Computed values

rock-salt CTa in Fm-3m, orientation-averaged, single crystal, diffuse surface scattering (p = 0) by r2SCAN + a Boltzmann size-effect model (remark: not checked against measurements; its bulk resistivity comes from a calculation that missed its lab check; the phonons aren't converged) -> square-wire resistivity at 295 K (5 nm wide) 34.6 μΩ cm, square-wire resistivity at 295 K (10 nm wide) 27.4 μΩ cm, square-wire resistivity at 295 K (20 nm wide) 24.0 μΩ cm, square-wire resistivity at 295 K (50 nm wide) 22.1 μΩ cm
Al3Ni5 in Cmmm, (010)-oriented top face, current lying in the (010) plane and normal to [001], single-crystalline, specularity p = 0, a axis shorter than b by r2SCAN + a Boltzmann size-effect model (remark: not checked against measurements; its bulk resistivity comes from a calculation that missed its lab check) -> square-wire resistivity at 295 K (5 nm wide) 33.6 μΩ cm, square-wire resistivity at 295 K (10 nm wide) 22.1 μΩ cm, square-wire resistivity at 295 K (20 nm wide) 16.2 μΩ cm
hcp Mg, (11-20) single crystal, transport along [0001], fully diffuse surface scattering (p = 0) by r2SCAN + a Boltzmann size-effect model (remark: not checked against measurements) -> square-wire resistivity at 295 K (5 nm wide) 19.2 μΩ cm, square-wire resistivity at 295 K (10 nm wide) 11.4 μΩ cm, square-wire resistivity at 295 K (20 nm wide) 7.46 μΩ cm
C15 Al2Sc in Fd-3m, (110) top surface, current in that plane and perpendicular to [1-10], single crystal with fully diffuse surfaces by r2SCAN + a Boltzmann size-effect model (remark: not checked against measurements; its bulk resistivity comes from a calculation that missed its lab check) -> square-wire resistivity at 295 K (5 nm wide) 41.0 μΩ cm, square-wire resistivity at 295 K (10 nm wide) 28.7 μΩ cm, square-wire resistivity at 295 K (20 nm wide) 22.2 μΩ cm
LuCd2 in P6/mmm, (11-20) top surface, current along [0001], single crystal with fully diffuse surfaces by PBEsol + a Boltzmann size-effect model (remark: not checked against measurements; its bulk resistivity comes from a calculation that missed its lab check; the phonons aren't converged; the lattice has imaginary phonons at 295 K in one or more functionals) -> square-wire resistivity at 295 K (5 nm wide) 21.6 μΩ cm, square-wire resistivity at 295 K (10 nm wide) 17.2 μΩ cm, square-wire resistivity at 295 K (20 nm wide) 15.1 μΩ cm
L12 ScPd3 in Pm-3m, (001) top surface, current in that plane and perpendicular to [100], single crystal with fully diffuse surfaces by r2SCAN + a Boltzmann size-effect model (remark: not checked against measurements; its bulk resistivity comes from a calculation that missed its lab check) -> square-wire resistivity at 295 K (5 nm wide) 27.0 μΩ cm, square-wire resistivity at 295 K (10 nm wide) 19.0 μΩ cm, square-wire resistivity at 295 K (20 nm wide) 14.9 μΩ cm
SrAg5 in P6/mmm, averaged over orientations, single crystal with fully diffuse surfaces by PBEsol + a Boltzmann size-effect model (remark: not checked against measurements; its bulk resistivity comes from a calculation that missed its lab check) -> square-wire resistivity at 295 K (5 nm wide) 32.7 μΩ cm, square-wire resistivity at 295 K (10 nm wide) 20.0 μΩ cm, square-wire resistivity at 295 K (20 nm wide) 13.5 μΩ cm, square-wire resistivity at 295 K (50 nm wide) 9.58 μΩ cm
half-Heusler MgNiSb, (001) single crystal, transport along [110], fully diffuse surface scattering (p = 0) by r2SCAN + a Boltzmann size-effect model (remark: not checked against measurements; its bulk resistivity comes from a calculation that missed its lab check) -> square-wire resistivity at 295 K (5 nm wide) 31.4 μΩ cm, square-wire resistivity at 295 K (10 nm wide) 19.6 μΩ cm, square-wire resistivity at 295 K (20 nm wide) 13.7 μΩ cm
CrB-type CaSi in Cmcm, (100) top surface, current along [001], single crystal with fully diffuse surfaces by r2SCAN + a Boltzmann size-effect model (remark: not checked against measurements; its bulk resistivity comes from a calculation that missed its lab check) -> square-wire resistivity at 295 K (5 nm wide) 51.8 μΩ cm, square-wire resistivity at 295 K (10 nm wide) 38.0 μΩ cm, square-wire resistivity at 295 K (20 nm wide) 30.8 μΩ cm
B27-BTi, orientation-averaged, single crystal, diffuse surface scattering (p = 0) by RPBE + a Boltzmann size-effect model (remark: not checked against measurements; its bulk resistivity comes from a calculation that missed its lab check) -> square-wire resistivity at 295 K (5 nm wide) 47.4 μΩ cm, square-wire resistivity at 295 K (10 nm wide) 33.3 μΩ cm, square-wire resistivity at 295 K (20 nm wide) 26.4 μΩ cm, square-wire resistivity at 295 K (50 nm wide) 22.5 μΩ cm
L12 Au3Cu, (001) single crystal, transport along [100], fully diffuse surface scattering (p = 0) by r2SCAN + a Boltzmann size-effect model (remark: not checked against measurements; its bulk resistivity comes from a calculation that missed its lab check) -> square-wire resistivity at 295 K (5 nm wide) 26.0 μΩ cm, square-wire resistivity at 295 K (10 nm wide) 15.4 μΩ cm, square-wire resistivity at 295 K (20 nm wide) 10.0 μΩ cm
Ni2Si2Y in I4/mmm, orientation-averaged, single crystal, diffuse surface scattering (p = 0) by r2SCAN with spin–orbit coupling + a Boltzmann size-effect model (remark: not checked against measurements; its bulk resistivity comes from a calculation that missed its lab check) -> square-wire resistivity at 295 K (5 nm wide) 40.2 μΩ cm, square-wire resistivity at 295 K (10 nm wide) 29.0 μΩ cm, square-wire resistivity at 295 K (20 nm wide) 23.3 μΩ cm, square-wire resistivity at 295 K (50 nm wide) 20.0 μΩ cm
Ca2MgPd2 in Immm, orientation-averaged, single crystal, diffuse surface scattering (p = 0) by PBEsol + a Boltzmann size-effect model (remark: not checked against measurements; its bulk resistivity comes from a calculation that missed its lab check) -> square-wire resistivity at 295 K (5 nm wide) 36.2 μΩ cm, square-wire resistivity at 295 K (10 nm wide) 21.6 μΩ cm, square-wire resistivity at 295 K (20 nm wide) 14.1 μΩ cm, square-wire resistivity at 295 K (50 nm wide) 9.58 μΩ cm
Heusler AlPd2Sc in Fm-3m, orientation-averaged, single crystal, diffuse surface scattering (p = 0) by r2SCAN + a Boltzmann size-effect model (remark: not checked against measurements; its bulk resistivity comes from a calculation that missed its lab check; the lattice has imaginary phonons at 295 K in one or more functionals) -> square-wire resistivity at 295 K (5 nm wide) 42.2 μΩ cm, square-wire resistivity at 295 K (10 nm wide) 31.3 μΩ cm, square-wire resistivity at 295 K (20 nm wide) 25.9 μΩ cm, square-wire resistivity at 295 K (50 nm wide) 22.9 μΩ cm
B19 MoRh, (101) single crystal, in-plane transport perpendicular to [010], fully diffuse surface scattering (p = 0) by PBEsol + a Boltzmann size-effect model (remark: not checked against measurements; its bulk resistivity comes from a calculation that missed its lab check; the lattice has imaginary phonons at 295 K in one or more functionals) -> square-wire resistivity at 295 K (5 nm wide) 26.0 μΩ cm, square-wire resistivity at 295 K (10 nm wide) 18.4 μΩ cm, square-wire resistivity at 295 K (20 nm wide) 14.7 μΩ cm
AlLuPd in P-62m, (10-11) single crystal, in-plane transport perpendicular to [-12-10], fully diffuse surface scattering (p = 0) by PBEsol + a Boltzmann size-effect model (remark: not checked against measurements; its bulk resistivity comes from a calculation that missed its lab check; the lattice has imaginary phonons at 295 K in one or more functionals) -> square-wire resistivity at 295 K (5 nm wide) 68.0 μΩ cm, square-wire resistivity at 295 K (10 nm wide) 49.3 μΩ cm, square-wire resistivity at 295 K (20 nm wide) 40.4 μΩ cm
D022 Pd3Ta, orientation-averaged, single crystal, diffuse surface scattering (p = 0) by r2SCAN + a Boltzmann size-effect model (remark: not checked against measurements; its bulk resistivity comes from a calculation that missed its lab check) -> square-wire resistivity at 295 K (5 nm wide) 40.5 μΩ cm, square-wire resistivity at 295 K (10 nm wide) 25.2 μΩ cm, square-wire resistivity at 295 K (20 nm wide) 17.4 μΩ cm, square-wire resistivity at 295 K (50 nm wide) 12.7 μΩ cm
Ni2Si2Zr in I4/mmm, (001) single crystal, transport along [100], fully diffuse surface scattering (p = 0) by r2SCAN + a Boltzmann size-effect model (remark: not checked against measurements; its bulk resistivity comes from a calculation that missed its lab check) -> square-wire resistivity at 295 K (5 nm wide) 44.5 μΩ cm, square-wire resistivity at 295 K (10 nm wide) 29.6 μΩ cm, square-wire resistivity at 295 K (20 nm wide) 22.3 μΩ cm
Ni3Sn-type MoRh3, orientation-averaged, single crystal, diffuse surface scattering (p = 0) by RPBE + a Boltzmann size-effect model (remark: not checked against measurements; its bulk resistivity comes from a calculation that missed its lab check) -> square-wire resistivity at 295 K (5 nm wide) 41.6 μΩ cm, square-wire resistivity at 295 K (10 nm wide) 31.4 μΩ cm, square-wire resistivity at 295 K (20 nm wide) 26.2 μΩ cm, square-wire resistivity at 295 K (50 nm wide) 23.1 μΩ cm
SiTa2 in I4/mcm, (001) single crystal, transport along [100], fully diffuse surface scattering (p = 0) by r2SCAN + a Boltzmann size-effect model (remark: not checked against measurements; its bulk resistivity comes from a calculation that missed its lab check) -> square-wire resistivity at 295 K (5 nm wide) 77.5 μΩ cm, square-wire resistivity at 295 K (10 nm wide) 60.2 μΩ cm, square-wire resistivity at 295 K (20 nm wide) 51.3 μΩ cm
9R Li in R-3m, (11-20) single crystal, transport along [1-100], fully diffuse surface scattering (p = 0) by r2SCAN + a Boltzmann size-effect model (remark: not checked against measurements) -> square-wire resistivity at 295 K (5 nm wide) 32.1 μΩ cm, square-wire resistivity at 295 K (10 nm wide) 20.3 μΩ cm, square-wire resistivity at 295 K (20 nm wide) 14.5 μΩ cm
LaNi2Si in R-3m, orientation-averaged, single crystal, diffuse surface scattering (p = 0) by RPBE + a Boltzmann size-effect model (remark: not checked against measurements; its bulk resistivity comes from a calculation that missed its lab check) -> square-wire resistivity at 295 K (5 nm wide) 57.8 μΩ cm, square-wire resistivity at 295 K (10 nm wide) 41.5 μΩ cm, square-wire resistivity at 295 K (20 nm wide) 33.5 μΩ cm, square-wire resistivity at 295 K (50 nm wide) 28.9 μΩ cm
Al3Ru2 in I4/mmm, (110) single crystal, in-plane transport perpendicular to [1-10], fully diffuse surface scattering (p = 0) by r2SCAN + a Boltzmann size-effect model (remark: not checked against measurements; its bulk resistivity comes from a calculation that missed its lab check) -> square-wire resistivity at 295 K (5 nm wide) 104 μΩ cm, square-wire resistivity at 295 K (10 nm wide) 61.1 μΩ cm, square-wire resistivity at 295 K (20 nm wide) 40.0 μΩ cm
ε-Ti2N in P42/mnm, (100) top surface, current in that plane and perpendicular to [001], single crystal with fully diffuse surfaces by r2SCAN + a Boltzmann size-effect model (remark: not checked against measurements; its bulk resistivity comes from a calculation that missed its lab check) -> square-wire resistivity at 295 K (5 nm wide) 79.2 μΩ cm, square-wire resistivity at 295 K (10 nm wide) 57.6 μΩ cm, square-wire resistivity at 295 K (20 nm wide) 47.0 μΩ cm